Simulation summary

B3LYP-D4/C-PCM predicts that the aqueous reaction of H2O2 with Ge(OH)3-GeH3 (a model cluster for germanium) that oxidizes the Ge–Ge bond (multistep oxidation in 1 M etchant with 3 extra explicit solvent waters) (remark: this method missed its lab check; ωB97M-V's barriers for Ge and SiGe are far above those from measured etch rates) has a Gibbs energy rise at 25 °C (between the two points that set ωB97M-V's barrier) of 106.0 kJ/mol.

B3LYP-D4/C-PCM gives the aqueous cleavage of the Si-O bond of SiF2-O in the ring SiF2O(SiH2O) (a cluster model of strained SiO2) by F⁻ (3 additional explicit water molecules, 1 M etchant, associative mechanism) (remark: this method missed its lab check; rough, as its top isn't a saddle) a Gibbs energy rise at 25 °C (between the two points that set ωB97M-V's barrier) of 37.6 kJ/mol.

B3LYP-D4/C-PCM gives wet-chemical Si-Si bond oxidation by aqueous peracetic acid in a SiH2(OH)-Si(OH)3 cluster representing silicon (multistep oxidation in 1 M etchant with 3 extra explicit solvent waters) (remark: this method missed its lab check) a Gibbs energy rise at 25 °C (between the two points that set ωB97M-V's barrier) of 64.6 kJ/mol.

B3LYP-D4/C-PCM predicts that the wet-chemical oxidation of silicon by an aqueous HCl/H2O2 mixture as modeled at the Si-Si bond of the Si(SiH3)2(OH)-SiH3 cluster (extra explicit H2O: 3, etchant: 1 M and preassociated, oxidation: multistep) (remark: this method missed its lab check) has a Gibbs energy rise at 25 °C (between the two points that set ωB97M-V's barrier) of 102.0 kJ/mol.